Calculated properties

compound	symmetry	system	functional	result
In3Ga2Sb5	R3m	-0.75% biaxial strain in the (0001) plane	GGA-PBEsol	V/N 31.9 Å³ per atom
triclinic LaBN2	P-1	+3% biaxial strain in the (010) plane, other dimensions held	GGA-PBEsol	m_e* 1.60 m_0